DFT results

CoPu₃ [#63] was studied in r2SCAN, where its E_form equals -0.03 eV atom⁻¹. Ca2CuZn2Sb3 [P63/mmc] was studied in r²SCAN+rVV10, where its E_form equals -0.64 eV atom⁻¹. Within r²SCAN+rVV10, BiDyK₂Se₄ [#10] is found to have an E_form of -1.49 eV atom⁻¹. Within r2SCAN, AgZn₈ [#12] is found to have an E_form of -0.01 eV atom⁻¹. C₁₇H₁₃Cl₂NO₄ [#2] was studied in r²SCAN+rVV10, where its E_form equals -0.22 eV atom⁻¹. Within r2SCAN, Y6PtCu5 [Cmmm] is found to have an E_form of -0.41 eV atom⁻¹. Within r²SCAN+rVV10, Br₅Ca₅Ga [#12] is found to have an E_form of -1.67 eV atom⁻¹. Au₂GaPd [#69] was studied in r2SCAN, where its E_form equals -0.28 eV atom⁻¹. Br₄Pu [#15] was studied in r²SCAN+rVV10, where its E_form equals -1.54 eV atom⁻¹. BiLiYb [#186] was studied in r²SCAN+rVV10, where its E_form equals -0.89 eV atom⁻¹. In experiments on MnSn2 (I4/mcm), the formation enthalpy is -27.4 kJ/mol (tetragonal, 298 K). MnSn₂ [#140] was studied in r2SCAN, where its E_form equals 0.01 eV atom⁻¹. Rb₂S₄TiZn [#70] was studied in r²SCAN+rVV10, where its E_form equals -1.45 eV atom⁻¹.